Computed values

Q: What does r2SCAN give for neutral antisite Br on the Cl sublattice in cubic Cs4Cl3Br in Pm-3m, No. 221 (supercell size: 32 atoms)?
A: The average outward displacement of the defect's nearest neighbors is 0.070 Å and the largest displacement of a host atom is 0.071 Å.

Task: estimate the LDA result for Ti4SnN2O in P-6m2 (remark: doubtful: it includes the strain energy of another functional's geometry).
Answer: heat of formation -2.0 eV atom⁻¹

Q: What does r2SCAN give for K substituting for Ba (8-fold site) in Ba4IrO6 in R-3c (1 in 16) (remark: doubtful: the cells may differ in a second way, such as a distortion that only some of them made, so their differences needn't come from the stated change)?
A: The substitutional energy is 2.4 eV.

Q: What does OFR2 give for neutral antisite Ti on the Hf sublattice in tetragonal HfTi4N4 in I4/m, No. 87 (supercell size: 36 atoms)?
A: The average DOS within approximately ±0.4 eV of the Fermi level is 0.476 states/eV per atom.